First-principles data

r²SCAN run on Cu2ZnSiTe2Se2 in C2 finished: high-frequency dielectric constant ε_∞ = 9.77, ionic permittivity = 2.11, real part of the refractive index = 3.13, birefringence = 0.148, reflectance in the transparent region below the gap = 0.265, electronic polarizability α_e = 33.8 Å³ per formula unit
r²SCAN run on Ca4SbPO in I4mm finished: 1D u_rms(Ca) at 298 K = 0.108 angstrom, 1D u_rms(Sb) at 298 K = 0.087 angstrom, 1D u_rms(P) at 298 K = 0.096 angstrom, 1D u_rms(O) at 298 K = 0.088 angstrom
r²SCAN run on BaPO3F in P21/c finished: mean atomic volume = 15 Å^3/atom
r2SCAN+U run on YTiO3 in Cc, temp. 300 K finished: cubic anharmonic force as a percentage of the harmonic force at classical thermal displacements = 16, 4ph percentage of the scattering rate of heat-carrying modes = 4, percentage contribution of tunneling to thermal conductivity = 13